r²SCAN+rVV10 run on Cs2RbAg3Sb2 [R-3m, rhombohedral] finished: volume per atom = 35.6 Å3/atom
r2SCAN run on Ti3Fe [Immm, orthorhombic] finished: volume per atom = 15.1 Å3/atom
r²SCAN+rVV10 run on C24H16Br4Cu2FeN8 [P-1, triclinic] finished: volume per atom = 11.6 Å3/atom
r2SCAN run on Y5Si3 [I4/mcm, tetragonal] finished: volume per atom = 24.3 Å3/atom
r2SCAN run on Ag4In5Ga2 [P-1, triclinic] finished: volume per atom = 21.1 Å3/atom
r²SCAN+rVV10 run on Sc4Bi3 [I-43d, cubic] finished: volume per atom = 24.9 Å3/atom
r2SCAN run on TaVCo [Imma, orthorhombic] finished: volume per atom = 13.7 Å3/atom
r2SCAN run on Sc2HfCo2 [Cmmm, orthorhombic] finished: volume per atom = 18.3 Å3/atom